Calculated properties

[ωB97M-V//ωB97X-D3(BJ)] gas-phase dissociative ionization e⁻ + ZnEt2(PMe3) → ZnEt2⁺ + PMe3 + 2 e⁻ (remark: not checked against measurements): thermochemical threshold energy at 0 K = 8.53 eV
[r²SCAN-D4//ωB97X-D3(BJ)] gas-phase dissociative electron attachment e⁻ + RhCp(CO)2 → Rh(CO)2⁻ + Cp (remark: not checked against measurements): thermochemical threshold energy at 0 K = 1.50 eV
[CCSD(T)//ωB97X-D3(BJ)] gas-phase dissociative electron attachment e⁻ + Se(vinyl)2 → Se(vinyl) + C2H3⁻ (remark: not checked against measurements): thermochemical threshold energy at 0 K = 2.36 eV
[CCSD(T)//ωB97X-D3(BJ)] Hf(OH)₂⁻ formation by electron attachment to gas-phase HfF(OH)₂ with loss of a neutral fluorine atom (remark: not checked against measurements): thermochemical threshold energy at 0 K = 6.41 eV
[PBE0-D3(BJ)//ωB97X-D3(BJ)] gas-phase electron–NbCl₅(PH₃) collision process yielding the NbCl₄(PH₃)⁺ fragment ion, a neutral Cl atom and 2 free electrons (remark: not checked against measurements): thermochemical threshold energy at 0 K = 10.31 eV
[r²SCAN-D4//ωB97X-D3(BJ)] appearance of I⁺ from gaseous BiI₂ under electron impact (co-products: BiI + 2 e⁻) (remark: not checked against measurements): thermochemical threshold energy at 0 K = 12.13 eV
[ωB97M-V//ωB97X-D3(BJ)] the gas-phase dissociative ionization e⁻ + CHF2OCH3 → CH3OCF2⁺ + H + 2 e⁻, parent molecule: difluoromethyl methyl ether: thermochemical threshold energy at 0 K = 11.51 eV
[PBE0-D3(BJ)//ωB97X-D3(BJ)] electron-induced heterolytic cleavage of gas-phase Al(O₂CH) into the Al cation and the O₂CH anion (remark: not checked against measurements): thermochemical threshold energy at 0 K = 7.91 eV